With DFT (r2SCAN), we obtain for an O atom (bonded to 4 In; 3.33 Å from the defect) at an O vacancy (charge 0; the missing O was bonded to 3 In; nearest metals In at 1.9 Å, In at 1.9 Å, In at 2.5 Å, In at 3.0 Å and Ga at 3.4 Å) in amorphous In-Ga-Zn oxide (In:Ga:Zn = 3:2:1) (remark: such values missed their lab check; a learned potential made the glass) a ¹⁷O quadrupole coupling C_Q (eQV_zz/h) of -2.00 MHz and a quadrupolar asymmetry parameter η_Q of 0.59. Calculations on an O atom (bonded to 3 Ga; 2.07 Å from the defect) at an O vacancy with two H 3.9 and 4.1 Å away (charge 0; as two H on metals; the missing O was bonded to 3 Ga; the metals nearest to the vacant site are Ga at 2.1 Å, Ga at 2.1 Å, Ga at 2.8 Å, Ga at 2.9 Å and Ga at 2.9 Å) in In-Ga-O in the amorphous phase (In:Ga at. ratio 1:5) with LAK on r²SCAN geometries (remark: such values missed their lab check; a learned potential made the glass; includes a lasting rearrangement of the glass) yield a ¹⁷O quadrupole coupling C_Q (eQV_zz/h) of 5.41 MHz.